ωB97M-V/SMD//B3LYP-D4 run on the intermediate in the aqueous cleavage of the Si-H bond of Si(SiH3)2F-H (a cluster model of silicon) by water, 3 further explicit waters, in pure water, associative path; at this point: adduct finished: Wiberg bond order (WBO) of the silicon–hydrogen bond to the leaving group = 0.90, intrinsic atomic orbital partial charge on the central silicon atom = 0.77 e, charge of the departing H atom in the intrinsic atomic orbital basis = -0.18 e, Si-O Wiberg bond order (new bond) = 0.42
ωB97M-V/SMD//B3LYP-D4 run on intermediate in the aqueous oxidation of the Si-H bond of Si(SiH3)F2-H (a cluster model of silicon) by H2O2, 3 further explicit waters, etchant at 1 mol/L, multistep oxidation; at this point: adduct finished: Wiberg bond order (WBO) of the silicon–hydrogen bond to the leaving group = 0.86, intrinsic atomic orbital partial charge on the central silicon atom = 1.32 e, charge of the departing H atom in the intrinsic atomic orbital basis = -0.21 e, Si-O Wiberg bond order (new bond) = 0.48